Computed values

## Mg2Zn2SSe3 in P3m1, uniaxial strain ∥ [11-20]: +2%, transverse dimensions constant
HSE06 results
computed band gap Eg: 2.59 eV